Simulation summary

## cubic Bi₁₃O₂₀ in I23, (100) face, 2 O termination above 4 Bi, from the bulk band edges
r2SCAN results
E_vac − E_CBM: 4.22 eV

## monoclinic dicalcium silicate in P2₁/c, (010) face, Ca termination above O, O, Ca and O, from the bulk band edges
HSE06 results
E_vac − E_CBM: -0.70 eV

## monoclinic Mg₂Si₅N₈ in Cc, (001) face, Si termination above N, from the bulk band edges
HSE06 results
E_vac − E_CBM: 1.67 eV

## tetragonal BiSrS₂F in P4/nmm, (112) face, S (out of SrS) termination above Bi, half a layer of F, S, Sr (out of SrS) and SrS, from the bulk band edges
HSE06 results
E_vac − E_CBM: 4.18 eV

## tetragonal ScInAs₂O₈ in I4̄m2, (100) face, 2 O termination above ScInAs₂O₄, from the bulk band edges
r2SCAN results
E_vac − E_CBM: 4.75 eV

## monoclinic ordered CuAlTe₁.₅Se₀.₅ in C2, (201̄) face, Cu termination above Se, from the bulk band edges
HSE06 results
E_vac − E_CBM: 3.42 eV

## CdSO4 in Cmcm, (110) surface, ending in half a plane of Cd over O, from the bulk band edges
HSE06 results
E_vac − E_CBM: 2.93 eV

## tetragonal NiAg₂Sr₂O₂Se₂ in I4/mmm, (103) face, SrAg termination above Se, from the bulk band edges
r2SCAN results
E_vac − E_CBM: 3.15 eV

## tetragonal Rh₅Ta₄Sb₅ in I4̄, (120) face, Rh5Ta4Sb5 termination above Rh5Ta4Sb5, from the bulk band edges
HSE06 results
E_vac − E_CBM: 3.42 eV

## cubic hafnium oxide, (211) face, O (out of HfO₂) termination above HfO (out of HfO₂) and HfO₂, from the bulk band edges
r2SCAN results
E_vac − E_CBM: 3.30 eV
expt.: HfO2 (phase not stated): electron affinity 2.7 eV

## monoclinic (H₃O)Al(H₅O₂)F₅·2H₂O in Pc, (010) face, half a layer of H₄F₂ termination above 2 H, from the bulk band edges
r²SCAN+rVV10 results
E_vac − E_CBM: 1.62 eV

## monoclinic Sn₃In₂S₇ in P2₁/m, (101) face, Sn termination above S, from the bulk band edges
r2SCAN results
E_vac − E_CBM: 5.04 eV

## trigonal Ba₃P₆O₆N₈ in P3̄, (0001) face, half a layer of Ba termination above Ba and 3 O, from the bulk band edges
r2SCAN results
E_vac − E_CBM: -1.90 eV

## orthorhombic ZnSr₂BaO₄ in Cmcm, (130) face, half a layer of Zn termination above Ba, from the bulk band edges
r2SCAN results
E_vac − E_CBM: 0.47 eV

## monoclinic lithium tetrabromogallate in P2₁/c, (010) face, 2 Br (out of GaBr₃) termination above GaBr (out of GaBr₃), Br, Li, Li, Br and GaBr₃, from the bulk band edges
HSE06 results
E_vac − E_CBM: 3.32 eV

## Rb2AgAsS4 in P-1, (001) surface, ending in S over Rb, from the bulk band edges
HSE06 results
E_vac − E_CBM: 2.35 eV

## alpha-silver(II) fluoride, (001) face, F termination above Ag, from the bulk band edges
r2SCAN results
E_vac − E_CBM: 6.72 eV

## monoclinic ordered Sr₀.₂Ca₀.₈O in C2/m, (312̄) face, SrCa₄O₅ termination above SrCa₄O₅, from the bulk band edges
r2SCAN results
E_vac − E_CBM: 0.14 eV

## InGeTe3 in R-3, (10-17) surface, ending in Te over Te (out of GeTe), Ge (out of GeTe), In, Te and Te, from the bulk band edges
r²SCAN+rVV10 results
E_vac − E_CBM: 4.61 eV

## tetragonal Zr₃SiO₈ in I4̄2m, (101) face, O termination above Zr and O, from the bulk band edges
HSE06 results
E_vac − E_CBM: 1.52 eV

## trigonal ordered Mg₀.₅Cd₀.₅Te in P3m1, (101̄0) face, CdTe termination above MgTe, from the bulk band edges
r²SCAN+rVV10 results
E_vac − E_CBM: 4.02 eV

## calcium ferrite-type magnesium aluminate in Pnma, (001) face, O termination above O and Mg, from the bulk band edges
r2SCAN results
E_vac − E_CBM: 1.44 eV

## wurtzite-derived zinc silicon nitride, (100) face, N termination above ZnSi, N and N, from the bulk band edges
HSE06 results
E_vac − E_CBM: 2.10 eV

## orthorhombic lead zirconate, (001) face, O termination above O and 2 Zr, from the bulk band edges
r2SCAN results
E_vac − E_CBM: 2.04 eV